DFT results

Task: estimate the DFT (r2SCAN) result for intermetallic Ta2NbW in P4/mmm (remark: metallic, and in good metals electrons carry most of the heat).
Answer: bulk over shear modulus 4.26, longitudinal sound speed 4.32 km/s, transverse sound speed 1.83 km/s, mean sound speed 2.07 km/s, Debye temperature 237 K and minimum lattice thermal conductivity 0.66 W/(m K)

Q: What does hybrid DFT (HSE06) give for CaYCr2O8 (calcium yttrium chromium oxide) in F222?
A: The computed band gap is 1.51 eV.